{"compound": "amorphous indium zinc oxide (In:Zn = 2:1 in atomic ratio) with interstitial oxygen", "system": "site where it relaxes to a peroxide ion in the 0 charge state, one O coordinated to In at 2.11 and 2.23 Å, the other to Zn at 1.97 Å and In at 2.20 Å, Fermi level at the CBM, relative to ½O₂", "method": "HISS", "remark": "a learned potential made the glass; not checked against measurements, and a related check on crystals missed; a single hole may be bound too weakly; one site in one model", "formation energy (charge -1) [eV]": 0.28}
{"compound": "dissociative attachment process e + InFCl → Cl⁻ + InF in the gas phase", "method": "r2SCAN-D4//ωB97X-D3(BJ)", "remark": "not checked against measurements", "thermochemical threshold energy at 0 K [eV]": -1.64}
{"compound": "gaseous WFCl3", "system": "name: trichlorofluorotungsten", "method": "r2SCAN-D4//ωB97X-D3(BJ)", "remark": "not checked against measurements", "vertical ionization energy [eV]": 8.28, "adiabatic ionization energy [eV]": 8.01, "vertical electron affinity [eV]": 1.18, "adiabatic electron affinity [eV]": 2.09, "anion vertical detachment energy [eV]": 3.16}
{"compound": "pristine Mo(110)", "system": "C atom (bonded to 2 H, C and S) of intact adsorbed BuSH, adsorption density 0.89 nm⁻²", "method": "r2SCAN+rVV10", "remark": "at best metastable, as a reacted form is lower", "bond length C-H [Å]": 1.09, "bond length C-C [Å]": 1.51, "bond length C-S [Å]": 1.85, "height above the adsorbate-free surface's top heavy atom [Å]": 3.3}
{"compound": "cyclo[CH₂CH₂CH₂CH₂CHCH]* + * → cyclo[CH₂CH₂CH₂CHCHCH]* + H* over Ir(211)", "method": "optB88-vdW//rev-vdW-DF2", "remark": "the same calculation in rev-vdW-DF2 missed its lab check", "activation barrier from the adsorbed reactant [eV]": 0.23, "energy of the transition state relative to the gas-phase reactant [eV]": -1.81}
{"compound": "WCl₅ on a clean silicon (100) surface, p(2×2) reconstruction with asymmetric (buckled) dimers", "system": "molecular adsorption, coverage 0.85 nm⁻²", "method": "HSE06-D3//r2SCAN+rVV10", "remark": "the same calculation in r2SCAN+rVV10 missed its lab check; at best metastable, as a reacted form is lower in r2SCAN+rVV10", "adsorption energy (negative if bound) [eV]": -3.78}
{"compound": "gas-phase electron-impact dissociative ionization Ir(CO)(NH₃) + e⁻ → CO⁺ + Ir(NH₃) + 2e⁻", "method": "PBE0-D3(BJ)//ωB97X-D3(BJ)", "remark": "not checked against measurements", "thermochemical threshold energy at 0 K [eV]": 17.65}
{"compound": "amorphous In-Ga-Zn oxide (In:Ga:Zn = 1:3:6)", "system": "O atom (bonded to 1 In and 2 Zn; 2.55 Å from the defect) at interstitial H (charge -1; as H on metal; nearest metals Zn at 1.6 Å, Zn at 1.6 Å, In at 2.7 Å, Zn at 3.1 Å and Zn at 3.2 Å)", "method": "DFT (r2SCAN)", "remark": "not checked against measurements; a learned potential made the glass; usually not the lowest form at this charge; includes a lasting rearrangement of the glass; without the cell's charged background, about 0.2 eV higher per unit of positive charge; with the core hole its sign may differ", "initial-state O 1s binding-energy shift (relative to its element's mean in the defect-free film) [eV]": -0.33, "initial-state O 1s binding-energy shift (relative to the same atom without the defect) [eV]": -0.06}
{"compound": "a free-standing (010) film of 5 cation layers cut from polar orthorhombic (Pmn21) HfO2", "system": "indexed on a 3.4 × 5.1 × 3.8 Å cell, bare", "method": "r2SCAN+rVV10", "remark": "not checked against measurements", "mean bond length of O bound to 2 cations (at the face with the higher vacuum level) [Å]": 1.98, "mean Bader charge of O bound to 2 cations (at the face with the higher vacuum level) [e]": -1.24, "mean bond length of O bound to 4 cations (at the face with the higher vacuum level) [Å]": 2.21, "mean Bader charge of O bound to 4 cations (at the face with the higher vacuum level) [e]": -1.35}
{"compound": "amorphous SiO₂ with 4.1 OH per 100 Å² of surface", "system": "reaction O-H* + Ru(acac)3 → O-Ru(acac)2* + Hacac (Ru(acac)3 = tris(acetylacetonato)ruthenium) at a full inhibitor layer of acetic acid (bound by AcOH + OH* → C2H3O2* + H2O; 3.4 per nm²), less one molecule per cell,, cell footprint 1.45 nm², gas pressure set to 10 Pa", "method": "transition-state theory on optB88-vdW//r2SCAN+rVV10", "remark": "not checked against measurements; crowded by its periodic images; from a constrained structure, not a true saddle; one patch of a glass that a learned potential made; the slab has a lower form; the top may be a constrained point on the way into the layer; with estimated vibrations", "log10 of the net rate per site in s⁻¹, ignoring competing reactions (150 °C)": -10.4, "log10 of the net rate per site in s⁻¹, ignoring competing reactions (250 °C)": -7.2, "log10 of the net rate per site in s⁻¹, ignoring competing reactions (350 °C)": -6.8}
{"compound": "gas-phase reaction Ta(iPr)F4 → TaHF4 + propene", "method": "ωB97M-V//PBE0-D3(BJ)", "remark": "not checked against measurements", "reaction enthalpy at 298 K [kJ/mol]": 125.5, "Gibbs energy of reaction at 298 K and 1 bar [kJ/mol]": 79, "Gibbs energy of reaction at 500 K and 1 bar [kJ/mol]": 46, "Gibbs energy of reaction at 700 K and 1 bar [kJ/mol]": 13}
{"compound": "amorphous InGaZnO₄ with a low mass density of 5.24 g cm⁻³", "system": "In atom (bonded to 5 O at 2.05 to 2.23 Å), melt-quench model no. 1, without defects", "method": "HSE06 on r2SCAN geometries", "remark": "such values missed their lab check, which had only other elements; a learned potential made the glass", "quadrupole coupling C_Q of ¹¹⁵In [MHz]": 214}